Calculated properties

Q: What does r2SCAN+U+rVV10 give for monoclinic CsFeH₃CP₂O₁₀ (space group P2₁/c)?
A: The occupation n_2p per C atom is 1.8, the centre of gravity of the occupied C 2p states with respect to the top of the valence band is -6.28 eV, the occupation n_3p per P atom is 1.1, the centre of gravity of the occupied P 3p states with respect to the top of the valence band is -5.37 eV, the occupation n_2p per O atom is 5.0 and the centre of gravity of the occupied O 2p states with respect to the top of the valence band is -3.15 eV.